Calculated properties

According to r2SCAN+rVV10, a bilayer with PtTeSe on top of MoxW1−xS2 (x = 0.75) has a binding energy of 16.15 meV/Å², a spacing of 3.363 Å and an interface dipole of 0.042 eV.

At the r2SCAN+rVV10 level, a bilayer with PtSeTe on top of PtSSe shows a binding energy of 14.89 meV/Å², a spacing of 3.629 Å and an interface dipole of -0.138 eV.